## Ta2N (P-31m), dilute Bi solute
r2SCAN results
remark: it replaces Ta
heat of solution ΔH_sol at the solubility limit: 5.23 eV
volume change of the host lattice: 9.0 Å³ per solute atom

## hexagonal La₃TiBi₅ (P6₃/mcm, No. 193), sulfur dissolved at low concentration
r2SCAN+rVV10 results
remark: it replaces Bi
heat of solution ΔH_sol at the solubility limit: 0.91 eV
volume change of the host lattice: -6.9 Å³ per solute atom

## o-Fe₇C₃ (Pnma, No. 62), antimony dissolved at low concentration
r2SCAN results
remark: it replaces C
heat of solution ΔH_sol at the solubility limit: 3.24 eV
volume change of the host lattice: 22.8 Å³ per solute atom

## tetragonal Y₂BiO₂ (I4/mmm, No. 139), indium dissolved at low concentration
r2SCAN results
remark: it replaces Bi
heat of solution ΔH_sol at the solubility limit: 0.45 eV
volume change of the host lattice: -0.2 Å³ per solute atom

## GdFeO3-type SRO, aluminum dissolved at low concentration
r2SCAN results
remark: it replaces Ru
heat of solution ΔH_sol at the solubility limit: 0.08 eV
volume change of the host lattice: -6.8 Å³ per solute atom

## tetragonal V₃Au₂ (I4/mmm, No. 139), calcium dissolved at low concentration
r2SCAN results
remark: it replaces Au
heat of solution ΔH_sol at the solubility limit: 2.01 eV
volume change of the host lattice: 10.0 Å³ per solute atom

## cubic Ti₇TaN₈ (Fm-3m, No. 225), aluminum dissolved at low concentration
r2SCAN results
remark: it replaces Ta
heat of solution ΔH_sol at the solubility limit: 0.50 eV
volume change of the host lattice: -4.5 Å³ per solute atom

## monoclinic ordered NiGe₀.₂₅Si₀.₇₅ (P2₁/m, No. 11), silver dissolved at low concentration
r2SCAN results
remark: it replaces Si
heat of solution ΔH_sol at the solubility limit: 1.26 eV
volume change of the host lattice: 5.4 Å³ per solute atom

## tetragonal EuCo₂As₂ (I4/mmm, No. 139), aluminum dissolved at low concentration
r2SCAN results
remark: it replaces As
heat of solution ΔH_sol at the solubility limit: 1.40 eV
volume change of the host lattice: 0.3 Å³ per solute atom

## fluorite-type cobalt disilicide (Fm-3m, No. 225), bismuth dissolved at low concentration
r2SCAN results
remark: it replaces Si
heat of solution ΔH_sol at the solubility limit: 3.19 eV
volume change of the host lattice: 14.6 Å³ per solute atom

## orthorhombic dinickel silicide (Pnma, No. 62), germanium dissolved at low concentration
r2SCAN results
remark: it replaces Si
heat of solution ΔH_sol at the solubility limit: 0.12 eV
volume change of the host lattice: 2.6 Å³ per solute atom

## monoclinic Nb₆C₅, tin dissolved at low concentration
r2SCAN results
remark: it replaces Nb
heat of solution ΔH_sol at the solubility limit: 4.14 eV
volume change of the host lattice: 2.2 Å³ per solute atom

## cubic Eu₃InO (Pm-3m, No. 221), aluminum dissolved at low concentration
r2SCAN+rVV10 results
remark: it replaces In
heat of solution ΔH_sol at the solubility limit: 0.00 eV
volume change of the host lattice: -3.4 Å³ per solute atom

## Hf2PdSb3 (P-4m2), dilute Cu solute
r2SCAN results
remark: it replaces Pd
heat of solution ΔH_sol at the solubility limit: -0.25 eV
volume change of the host lattice: -2.6 Å³ per solute atom

## orthorhombic Mn₃Sn₂ (Pnma, No. 62), selenium dissolved at low concentration
r2SCAN results
remark: it replaces Sn
heat of solution ΔH_sol at the solubility limit: 1.58 eV
volume change of the host lattice: 1.7 Å³ per solute atom

## 211 MAX phase Nb₂AlC, dilute N on the C site
r2SCAN results
heat of solution ΔH_sol at the solubility limit: 0.90 eV
volume change of the host lattice: 0.8 Å³ per solute atom